First-principles data

crystal, symmetry, method, rigidity modulus [GPa], Young's modulus E [GPa], transverse contraction ratio, ρ [g/cm^3], hydrostatic bulk modulus [GPa], elastic anisotropy index Aᵁ
Zr3NiPtAuAl3, No. 174, r2SCAN meta-GGA, 66.0, 173, 0.31, 8.54, 152, 0.92